Calculated properties

Ca3Na3P2Sb [No. 189] / GGA-PBEsol (remark: without LO-TO splitting) / top zone-centre optical mode 247 cm⁻¹
GeRuZr2 [No. 11], with the lattice vectors of Zr2CoGe / GGA-PBEsol (remark: without LO-TO splitting) / top zone-centre optical mode 262 cm⁻¹